DFT results

NPtV2 [#194] was studied in r²SCAN (remark: The state that began with all its spins parallel has lost its moments, and lies 1.5 meV per spin above this order in r2SCAN, which is far less than parallel spins do in the model. So its spins don't follow the model, and none of these values can be relied on), where its mean field temperature equals 157 K, its Curie Weiss temperature equals -437 K and its fastest magnon speed equals 44 km/s.
CoMn2Ti3 [#123] was studied in r²SCAN, where its mean field temperature equals 772 K.
FeSb2Zr6 [#189] was studied in r²SCAN, where its mean field temperature equals 402 K, its Curie Weiss temperature equals 381 K and its magnon bandwidth equals 218 meV.
Within r²SCAN, Gd4Cr4O11 [P1] is found to have a mean field temperature of 479 K.
Co3O6Pa [#2] was studied in r²SCAN, where its mean field temperature equals 263 K and its Curie Weiss temperature equals -29 K.
Within r²SCAN, Zr5Ga2Ge [I4/mcm] is found to have a mean field temperature of 366 K and a Curie Weiss temperature of 345 K.
Within r²SCAN, CsCr3S3 [P63/m] is found to have a mean field temperature of 767 K, a magnon bandwidth of 192 meV and a slowest magnon speed of 7.6 km/s.
Within r²SCAN, CuFO3Ru [#2] is found to have a mean field temperature of 327 K, a magnon bandwidth of 159 meV and a fastest magnon speed of 27 km/s.
Within r²SCAN, CoLa3S7Si [#173] is found to have a mean field temperature of 108 K and a Curie Weiss temperature of -116 K.
When FeTaO4 (P42/mnm) is measured, the Curie-Weiss temperature is -456 K. iron orthotantalate [#60] was studied in r²SCAN, where its mean field temperature equals 399 K, its Curie Weiss temperature equals -427 K, its magnon bandwidth equals 44 meV, its fastest magnon speed equals 19 km/s and its slowest magnon speed equals 2.7 km/s.
Within r²SCAN, CoGdKO3 [#63] is found to have a mean field temperature of 101 K.
Within r²SCAN, Ba2Fe10NiO22Sn2 [#164] is found to have a mean field temperature of 760 K and a Curie Weiss temperature of -813 K.